First-principles data

[MoCl5(H2O)](aq), octahedral, one unpaired electron
functional: ωB97M-V/SMD//B3LYP-D4 with no outer waters
intrinsic atomic orbital (IAO) charge of the Mo atom: 1.29 e
average IAO charge per Cl ligand: -0.30 e
OH2 ligand group charge from intrinsic atomic orbital analysis: 0.22 e
IAO charge on the most positive H: 0.454 e
spin population at the Mo center: 0.90

[MoO2(C2O4)(OH)(H2O)]- in aqueous media, distorted octahedral, singlet, ligand bound by 2 carboxyl O; ligand, in any protonation state: oxalate
functional: ωB97M-V/SMD//B3LYP-D4 with no outer waters
intrinsic atomic orbital (IAO) charge of the Mo atom: 1.88 e
intrinsic atomic orbital charge on the oxalate ligand: -1.38 e
average IAO charge per oxo ligand: -0.61 e
OH2 ligand group charge from intrinsic atomic orbital analysis: 0.10 e
sum of IAO atomic charges over the OH ligand: -0.39 e
IAO charge on the most positive H: 0.429 e